methylated a-SiO2 slab modeling SiOCH, bearing 2.8 Si-CH3 groups and 1.4 OH groups per nm², SnCl4 adsorbed, 1.45 nm² supercell
functional: transition-state theory on r²SCAN+rVV10
remark: not checked against measurements; one patch of a glass that a learned potential made; the slab may have a lower form
k_B T² d ln k_des/dT for molecular desorption at 250 °C: 0.47 eV
log10(A_des / s⁻¹) for molecular desorption at 250 °C: 16.8
log10[k_des,mol (s⁻¹)] at 150 °C: 11.2
log10[k_des,mol (s⁻¹)] at 250 °C: 12.3
log10[k_des,mol (s⁻¹)] at 350 °C: 13.0

bare Pnma-NiSi(010) (b < a, c), MoCl5 adsorbed on a full inhibitor layer of aniline (bound by aniline → C6H6N* + H*; 2.7 per nm²), 1.13 nm² supercell
functional: transition-state theory on optB88-vdW//r²SCAN+rVV10
remark: not checked against measurements; the slab has a lower form; with estimated vibrations
k_B T² d ln k_des/dT for molecular desorption at 400 °C: 2.16 eV
log10[k_des,mol (s⁻¹)] at 250 °C: -3.3
log10[k_des,mol (s⁻¹)] at 400 °C: 1.4
log10[k_des,mol (s⁻¹)] at 550 °C: 4.3

clean W(110), HfCl4 adsorbed on a full inhibitor layer of CF3COOH (bound by CF3COOH → C2OF3* + O* + ½ H2; 3.4 per nm²), 1.48 nm² supercell
functional: transition-state theory on optB88-vdW//r²SCAN+rVV10
remark: not checked against measurements; with estimated vibrations
k_B T² d ln k_des/dT for molecular desorption at 250 °C: 1.09 eV
log10[k_des,mol (s⁻¹)] at 150 °C: 5.4
log10[k_des,mol (s⁻¹)] at 250 °C: 7.8
log10[k_des,mol (s⁻¹)] at 350 °C: 9.5

clean Ru(0001), bis(ethylcyclopentadienyl)ruthenium adsorbed on a full inhibitor layer of diethyl sulfide (bound by Et2S → C2H5S* + C2H5*; 2.5 per nm²), 1.57 nm² supercell
functional: transition-state theory on optB88-vdW//r²SCAN+rVV10
remark: not checked against measurements; with estimated vibrations
k_B T² d ln k_des/dT for molecular desorption at 250 °C: 0.91 eV
log10[k_des,mol (s⁻¹)] at 150 °C: 7.4
log10[k_des,mol (s⁻¹)] at 250 °C: 9.5
log10[k_des,mol (s⁻¹)] at 350 °C: 10.9